Simulation summary

Crystal & System & Functional & Remark & out-of-plane IR intensity per cell [km/mol] \\
\hline
α-cristobalite SiO$_2$(101) with a single-silanol density of 4.9 nm⁻² & band of the O-H stretch of weakly hydrogen-bonded OH bonded to Si (the higher in wavenumber of 2 such; one mode per cell) at the reacting site before the step Mg-O-H* + Hf(NMe2)4 → Mg-O-Hf(NMe2)3* + HNMe2 (earlier: MgCp2 binds at O-H and loses Cp as CpH, then H2O replaces the grafted group's Cp with OH, releasing CpH), in-plane cell area of 1.6 nm² & rev-vdW-DF2 & not checked against measurements; other bonds also changed, which the equation doesn't show & 12 \\